rutile GeO<sub>2</sub> (P42/mnm) containing 1.5×10²¹ cm⁻³ substitutional Hf on Ge sites (4.17% site fraction), periodic neutral impurities, r2SCAN lattice of the undoped host, spin-orbit coupling neglected by LAK on r²SCAN geometries (remark: not checked against measurements) → mean energy of the lowest Hf d level in the conduction band (above the valence band edge) 5.11 eV, bottom of the lowest Hf d level in the conduction band (above the valence band edge) 4.87 eV, top of the lowest Hf d level in the conduction band (above the valence band edge) 5.25 eV, filling of the lowest Hf d level in the conduction band 0.0 %, share on Hf of the lowest Hf d level in the conduction band 56 %
rutile GeO<sub>2</sub>:Hf (P42/mnm) with Hf_Ge on 2.08% of Ge sites, 7.5×10²⁰ cm⁻³, periodic neutral impurities, r2SCAN lattice of the undoped host, spin-orbit coupling neglected by TASK on r²SCAN geometries (remark: not checked against measurements) → mean energy of the lowest Hf d level in the conduction band (above the valence band edge) 5.73 eV, bottom of the lowest Hf d level in the conduction band (above the valence band edge) 5.65 eV, top of the lowest Hf d level in the conduction band (above the valence band edge) 5.90 eV, filling of the lowest Hf d level in the conduction band 0.0 %, share on Hf of the lowest Hf d level in the conduction band 38 %